* H-terminated Si₀.₅Ge₀.₅(100)-(2×1) (one H per dimer atom) after adsorption of 6.5 O atoms/nm², reaction O(g) → O(surface), periodic surface cell, 1.23 nm² in area: r2SCAN+rVV10 (remark: this method missed its lab check on metals; a rebuilt layer, which a real surface needn't reach; one random arrangement of the alloy) avg. reaction energy, zero to current coverage -6.68 eV
* β-Si₃N₄(101̄0) slab, initially unpassivated, carrying adsorbed chlorine at an areal density of 3.0 atoms/nm², reaction Cl(g) → Cl(surface), periodic surface cell, 1.32 nm² in area: rev-vdW-DF2//r2SCAN+rVV10 (remark: not checked against measurements; a rebuilt layer, which a real surface needn't reach) avg. reaction energy, zero to current coverage -4.45 eV